{"formula": "SiZrN2", "sg": "P4/mmm", "xc": "WC", "density of states within about 0.2 eV of the Fermi level [states/eV per atom]": 0.417, "mean Fermi velocity [10⁵ m/s]": 7.345}
{"formula": "half-Heusler NiMnSb", "sg": "F-43m", "case": "pressure: 5 GPa", "xc": "DFT (PBE)", "density of states within about 0.2 eV of the Fermi level [states/eV per atom]": 0.244, "mean Fermi velocity [10⁵ m/s]": 8.100, "spin polarisation near the Fermi level [%]": 85.12, "largest spin moment on one atom [μB]": 3.499, "experiment": "NiMnSb (half-Heusler, F-43m) at ambient pressure: ordered moment 3.85 μB (for Mn, spin moment only, XMCD sum rules)"}